First-principles data

compound; symmetry; case; method; result
Ti₂NbN₃; I4/mmm; +0.75% isotropic strain within the (001) plane; PET-OMat-S (machine-learned potential); "energy relative to the unstrained cell 2.072 meV/atom; mean in-plane stress, positive in tension 4.277 GPa"
TiCoIrAl; Pmmm; -1% isotropic strain within the (010) plane; SevenNet-l3i5 (machine-learned potential); "energy relative to the unstrained cell 2.639 meV/atom; mean in-plane stress, positive in tension -3.208 GPa"
greenockite (cadmium sulphide); -; uniaxial ε_[112̄0] = +2%, ε_⊥ = 0; PBE+D3(BJ); "energy relative to the unstrained cell 2.493 meV/atom; uniaxial stress, positive in tension 1.573 GPa"
lithium cuprate; C2/c; uniaxial strain ε = -1.5% along [100]; LDA; energy relative to the unstrained cell 0.968 meV/atom
1T-hafnium disulphide; P3̄m1; +3% isotropic strain within the (0001) plane; LDA; "energy relative to the unstrained cell 19.45 meV/atom; mean in-plane stress, positive in tension 4.788 GPa"
BaMn2As2; I4/mmm; +3% biaxial strain in the (110) plane, other dimensions held; SevenNet-0 (machine-learned potential); "energy relative to the unstrained cell 9.638 meV/atom; mean in-plane stress, positive in tension 2.237 GPa"
ZnInAlO₄; Imma; uniaxial strain ε = -1.5% along [010]; r2SCAN; "energy relative to the unstrained cell 1.642 meV/atom; uniaxial stress, positive in tension -3.192 GPa"
Sr₂TiSnO₆; P4/mmm; shear strain of +3.38% between the [001] and [100] directions; rigid-ion Morse (force field); "energy relative to the unstrained cell 4.734 meV/atom; shear stress 3.514 GPa"
SnGeSi₆O₁₆; C2; +1% isotropic strain within the (010) plane; PET-OMat-S (machine-learned potential); "energy relative to the unstrained cell 0.421 meV/atom; mean in-plane stress, positive in tension 0.414 GPa"
Mg₆N₂PSb; P4/mmm; uniaxial strain ε = -3.6% along [110]; SevenNet-0 (machine-learned potential); "energy relative to the unstrained cell 6.245 meV/atom; uniaxial stress, positive in tension -3.638 GPa"
SrCaAl₄Si₄; P2/m; biaxially strained by -3% in the (001) plane, cell otherwise fixed; RPBE; "energy relative to the unstrained cell 21.92 meV/atom; mean in-plane stress, positive in tension -5.619 GPa"
Mg6ZnS7; R-3m; +2% uniaxial strain along [0001]; PET-OMat-S+D3(BJ) (machine-learned potential); "energy relative to the unstrained cell 2.716 meV/atom; uniaxial stress, positive in tension 2.629 GPa"
rutile zinc difluoride; -; uniaxial strain ε = -1.5% along [001]; PET-OMat-S (machine-learned potential); "energy relative to the unstrained cell 0.950 meV/atom; uniaxial stress, positive in tension -1.676 GPa"
cuprite (copper(I) oxide); -; uniaxial strain ε = -0.75% along [001]; PBE+D3(BJ); "energy relative to the unstrained cell 0.046 meV/atom; uniaxial stress, positive in tension -0.142 GPa"
Cd₂AsI; R3̄m; -1% isotropic strain within the (101̄0) plane; PET-OMat-S (machine-learned potential); "energy relative to the unstrained cell 0.771 meV/atom; mean in-plane stress, positive in tension -0.478 GPa"
w-boron nitride; P6₃mc; uniaxial strain ε = +2% along [0001]; PBEsol; "energy relative to the unstrained cell 7.118 meV/atom; uniaxial stress, positive in tension 19.45 GPa"
FePdNiPt; P4/mmm; +1.2% isotropic strain within the (001) plane; EAM (force field); "energy relative to the unstrained cell 1.568 meV/atom; mean in-plane stress, positive in tension 1.482 GPa"
YSc₂InN₄; I4̄m2; uniaxial strain ε = -3% along [110]; LDA; "energy relative to the unstrained cell 11.74 meV/atom; uniaxial stress, positive in tension -10.55 GPa"
BaSrTi2O6; R3m; -0.8% biaxial strain in the (0001) plane; MACE-MPA-0 (machine-learned potential); "energy relative to the unstrained cell 1.687 meV/atom; mean in-plane stress, positive in tension -2.650 GPa"
CoNi₂Si₆; Immm; biaxially strained by -1.5% in the (001) plane, cell otherwise fixed; GFN1-xTB (tight binding); "energy relative to the unstrained cell 5.311 meV/atom; mean in-plane stress, positive in tension -4.270 GPa"
InI3; P21/c; +3% biaxial strain in the (001) plane, other dimensions held; LDA; "energy relative to the unstrained cell 6.263 meV/atom; mean in-plane stress, positive in tension 0.770 GPa"
InGa₂AlO₆; Cm; +0.5% isotropic strain within the (001) plane; PBE; "energy relative to the unstrained cell 0.432 meV/atom; mean in-plane stress, positive in tension 1.472 GPa"
germanium monosulfide; -; nanosheet, uniaxially strained by -0.75% along a shortest lattice vector; SevenNet-0 (machine-learned potential); "energy relative to the unstrained cell 0.096 meV/atom; uniaxial stress, positive in tension -0.097 N/m"
germanium monoselenide; -; nanosheet, strained +1% along both in-plane axes; LDA; "energy relative to the unstrained cell 1.826 meV/atom; mean in-plane stress, positive in tension 0.714 N/m"